Simulation summary

| compound | case | functional | remark | molecular adsorption energy (negative if bound) [eV] |
|---|---|---|---|---|
| amorphous HfO2 with 6.7 OH per nm² | methoxo(methyl)bis(methylcyclopentadienyl)hafnium adsorbed on a full inhibitor layer of butanethiol (bound by BuSH + OH* → C4H9S* + H2O; 3.3 per nm²), 1.19 nm² cell | r2SCAN+rVV10 | not checked against measurements; one patch of a glass that a learned potential made | -1.05 |
| clean (100)-oriented TiN surface | methoxytrimethylsilane adsorbed, 1.16 nm² periodic slab model | rev-vdW-DF2//r2SCAN+rVV10 | not checked against measurements | -0.83 |
| bare (110) face of molybdenum | tetrakis(dimethylamido)hafnium adsorbed on a full inhibitor layer of (dimethylamino)trimethylsilane (bound by SiMe3(NMe2) → SiC5H14N* + ½ H2; 2.0 per nm²), less one molecule per cell,, 1.54 nm² periodic slab model | optB88-vdW//r2SCAN+rVV10 | not checked against measurements | -2.18 |
| amorphous Si₃N₄ with 4.3 NH₂ and 4.3 NH per 100 Å² of surface | tricarbonyl(trimethylenemethane)ruthenium adsorbed on a full inhibitor layer of benzenethiol (bound by PhSH + NH2* → C6H5S* + NH3; 3.4 per nm²), 1.16 nm² periodic slab model | HSE06-D3(BJ)//r2SCAN+rVV10 | not checked against measurements; one patch of a glass that a learned potential made; the slab has a lower form | -0.52 |
| bare (110) face of tungsten | bis(cyclopentadienyl)dimethylhafnium adsorbed on a full inhibitor layer of pyridine (bound by pyridine → C5H4N* + ½ H2; 4.7 per nm²), less one molecule per cell,, 1.48 nm² periodic slab model | rev-vdW-DF2//r2SCAN+rVV10 | not checked against measurements | -1.04 |
| a-Al₂O₃ with a surface OH coverage of 7.2 per nm² | ethanol adsorbed, 1.11 nm² periodic slab model | r2SCAN+rVV10 | not checked against measurements; one patch of a glass that a learned potential made; the slab has a lower form | -1.18 |
| amorphous SiO2 with 4.1 OH per nm² | MoO2Cl2 adsorbed on a full inhibitor layer of trimethoxy(phenyl)silane (bound by SiPh(OMe)3 + H* → SiC8H11O2* + CH4O; 2.1 per nm²), 1.45 nm² cell | rev-vdW-DF2//r2SCAN+rVV10 | not checked against measurements; one patch of a glass that a learned potential made; the slab has a lower form | -0.40 |
| a-Ta₂O₅ with a surface OH coverage of 4.7 per nm² | MoCl5 adsorbed on a full inhibitor layer of acetylacetone (enol) (bound by Hacac + OH* → C5H7O2* + H2O; 3.1 per nm²), less one molecule per cell,, 1.27 nm² periodic slab model | optB88-vdW//r2SCAN+rVV10 | not checked against measurements; one patch of a glass that a learned potential made; the slab has a lower form | -1.54 |